First-principles data

With r2SCAN+rVV10 with HSE06 band edges, we obtain for a ZnPdF6(0001)/MgBr2(0001) junction a valence band lineup (ZnPdF6 measured from MgBr2) of -3.08 eV and a conduction band lineup (ZnPdF6 measured from MgBr2) of -4.64 eV.

Calculations on a t-ZrO2(101)/hexagonal MoS2(0001) junction with r2SCAN+rVV10 with HSE06 band edges yield a valence band lineup (ZrO2 measured from MoS2) of -2.47 eV and a conduction band lineup (ZrO2 measured from MoS2) of 1.78 eV.

With r2SCAN+rVV10 with HSE06 band edges, we obtain for an InSb(111)A/MgB9N(0001) junction a valence band lineup (InSb measured from MgB9N) of 0.69 eV and a conduction band lineup (InSb measured from MgB9N) of -1.58 eV.

Calculations on a MgGeO3(11-1)/YOF(0001) junction with r2SCAN+rVV10 with HSE06 band edges yield a valence band lineup (MgGeO3 measured from YOF) of -0.54 eV and a conduction band lineup (MgGeO3 measured from YOF) of -2.62 eV.

With r2SCAN+rVV10 with HSE06 band edges, we obtain for a HfS2(0001)/Li2S(111) junction a valence band lineup (HfS2 measured from Li2S) of -0.59 eV and a conduction band lineup (HfS2 measured from Li2S) of -3.07 eV.

With r2SCAN+rVV10 with dielectric-dependent hybrid r2SCAN band edges, we obtain for an AgAlS2(110)/MgGeP2(110) junction (remark: not checked against measurements) a valence band lineup (AgAlS2 measured from MgGeP2) of -1.08 eV and a conduction band lineup (AgAlS2 measured from MgGeP2) of 0.46 eV.

With r2SCAN+rVV10 with HSE06 band edges, we obtain for a Sr3V2O8(0001)/MgMoN2(0001) junction a valence band lineup (Sr3V2O8 measured from MgMoN2) of -4.72 eV and a conduction band lineup (Sr3V2O8 measured from MgMoN2) of -0.77 eV.

With r2SCAN+rVV10 with HSE06 band edges, we obtain for a MgGeAs2(100)/AlInN2(100) [wurtzite (11-20)] junction a valence band lineup (MgGeAs2 measured from AlInN2) of 1.95 eV and a conduction band lineup (MgGeAs2 measured from AlInN2) of 0.95 eV.